Computed values

PBEsol ΔSCF on r²SCAN+rVV10 geometries predicts that a C atom (bonded to 3 H and N; one of 3 alike) of intact adsorbed NMe3 on bare TiN(100) (coverage 0.86 per nm²) (remark: its lab check passed, but had no case like this; the hole is probably overscreened in this small cell) has a C 1s binding energy (referenced to the Fermi level, calibrated to one measured line) of 286.88 eV.